First-principles data

HSE06 + spin-orbit coupling predicts that the MgSe0.5625S0.4375–ZnTe0.625Se0.375 heterointerface, coherently strained to (001)-oriented InP has a conduction band offset Ec(ZnSe0.375Te0.625) − Ec(MgS0.4375Se0.5625) of -0.146 eV, a valence band offset Ev(MgS0.4375Se0.5625) − Ev(ZnSe0.375Te0.625) of -1.727 eV, a calculated band gap Eg of MgSe0.5625S0.4375 of 3.729 eV and a calculated band gap Eg of ZnTe0.625Se0.375 of 1.857 eV. HSE06 + spin-orbit coupling gives the Al0.5Ga0.5As0.9375P0.0625–GaAs heterointerface, coherently strained to (110)-oriented GaAs a conduction band offset Ec(GaAs) − Ec(Al0.5Ga0.5As0.9375P0.0625) of -0.337 eV, a valence band offset Ev(Al0.5Ga0.5As0.9375P0.0625) − Ev(GaAs) of -0.319 eV, a calculated band gap Eg of Al0.5Ga0.5As0.9375P0.0625 of 1.960 eV and a calculated band gap Eg of GaAs of 1.304 eV. HSE06 + spin-orbit coupling gives the Ga0.6875In0.3125Sb–InAs heterointerface, coherently strained to (001)-oriented GaSb a conduction band offset Ec(InAs) − Ec(In0.3125Ga0.6875Sb) of -0.799 eV, a valence band offset Ev(In0.3125Ga0.6875Sb) − Ev(InAs) of 0.710 eV, a calculated band gap Eg of Ga0.6875In0.3125Sb of 0.351 eV and a calculated band gap Eg of InAs of 0.263 eV. HSE06 + spin-orbit coupling predicts that the Ga0.6875Al0.3125As–In0.0625Al0.4375Ga0.5As0.3125P0.6875 heterointerface, coherently strained to (001)-oriented Ga0.6875Al0.3125As has a conduction band offset Ec(In0.0625Al0.4375Ga0.5As0.3125P0.6875) − Ec(Al0.3125Ga0.6875As) of -0.156 eV, a valence band offset Ev(Al0.3125Ga0.6875As) − Ev(In0.0625Al0.4375Ga0.5As0.3125P0.6875) of 0.291 eV, a calculated band gap Eg of Ga0.6875Al0.3125As of 1.713 eV and a calculated band gap Eg of In0.0625Al0.4375Ga0.5As0.3125P0.6875 of 1.848 eV. HSE06 + spin-orbit coupling predicts that the AlP0.625As0.375–Ga0.75Al0.25P heterointerface, coherently strained to (001)-oriented Al0.1875Ga0.8125P has a conduction band offset Ec(Al0.25Ga0.75P) − Ec(AlAs0.375P0.625) of 0.445 eV, a valence band offset Ev(AlAs0.375P0.625) − Ev(Al0.25Ga0.75P) of -0.123 eV, a calculated band gap Eg of AlP0.625As0.375 of 1.913 eV and a calculated band gap Eg of Ga0.75Al0.25P of 2.235 eV. HSE06 + spin-orbit coupling gives the GaSb–InAs0.0625P0.4375Sb0.5 heterointerface, coherently strained to (001)-oriented GaSb a conduction band offset Ec(InAs0.0625P0.4375Sb0.5) − Ec(GaSb) of -0.409 eV, a valence band offset Ev(GaSb) − Ev(InAs0.0625P0.4375Sb0.5) of 0.244 eV, a calculated band gap Eg of GaSb of 0.589 eV and a calculated band gap Eg of InAs0.0625P0.4375Sb0.5 of 0.425 eV. HSE06 + spin-orbit coupling gives the In0.125Al0.875As0.625P0.375–GaP0.0625As0.9375 heterointerface, coherently strained to (001)-oriented GaAs a conduction band offset Ec(GaAs0.9375P0.0625) − Ec(In0.125Al0.875As0.625P0.375) of -0.006 eV, a valence band offset Ev(In0.125Al0.875As0.625P0.375) − Ev(GaAs0.9375P0.0625) of -0.621 eV, a calculated band gap Eg of In0.125Al0.875As0.625P0.375 of 1.982 eV and a calculated band gap Eg of GaP0.0625As0.9375 of 1.354 eV. HSE06 + spin-orbit coupling gives Si0.09375Ge0.90625/Si0.40625Ge0.59375 on Si0.75Ge0.25(001) a conduction band offset Ec(Si0.40625Ge0.59375) − Ec(Si0.09375Ge0.90625) of -0.130 eV, a valence band offset Ev(Si0.09375Ge0.90625) − Ev(Si0.40625Ge0.59375) of 0.330 eV, a calculated band gap Eg of Si0.09375Ge0.90625 of 0.634 eV and a calculated band gap Eg of Si0.40625Ge0.59375 of 0.834 eV. a dielectric-dependent hybrid + spin-orbit coupling predicts that the β-Ga0.5Al1.5O3–β-Ga2O3 heterointerface, coherently strained to (010)-oriented β-Al1.5In0.25Ga0.25O3 has a conduction band offset Ec(β-Ga2O3) − Ec(β-Ga0.5Al1.5O3) of -1.525 eV, a calculated band gap Eg of β-Ga0.5Al1.5O3 of 6.879 eV and a calculated band gap Eg of β-Ga2O3 of 5.195 eV. HSE06 + spin-orbit coupling predicts that the In0.8125Al0.1875As0.1875Sb0.8125–InSb heterointerface, coherently strained to (110)-oriented InSb (remark: a layer has next to no gap) has a conduction band offset Ec(InSb) − Ec(In0.8125Al0.1875As0.1875Sb0.8125) of 0.167 eV, a valence band offset Ev(In0.8125Al0.1875As0.1875Sb0.8125) − Ev(InSb) of -0.078 eV, a calculated band gap Eg of In0.8125Al0.1875As0.1875Sb0.8125 of -0.012 eV and a calculated band gap Eg of InSb of 0.077 eV. HSE06 + spin-orbit coupling predicts that the Ga0.875Al0.125As–Al0.875In0.125As heterointerface, coherently strained to (001)-oriented GaAs has a conduction band offset Ec(In0.125Al0.875As) − Ec(Al0.125Ga0.875As) of 0.069 eV, a valence band offset Ev(Al0.125Ga0.875As) − Ev(In0.125Al0.875As) of 0.360 eV, a calculated band gap Eg of Ga0.875Al0.125As of 1.439 eV and a calculated band gap Eg of Al0.875In0.125As of 1.869 eV. HSE06 + spin-orbit coupling gives GaAs0.0625P0.9375/In0.125Ga0.875P on GaAs0.125P0.875(110) a conduction band offset Ec(In0.125Ga0.875P) − Ec(GaAs0.0625P0.9375) of -0.043 eV, a valence band offset Ev(GaAs0.0625P0.9375) − Ev(In0.125Ga0.875P) of -0.009 eV, a calculated band gap Eg of GaAs0.0625P0.9375 of 2.176 eV and a calculated band gap Eg of In0.125Ga0.875P of 2.124 eV.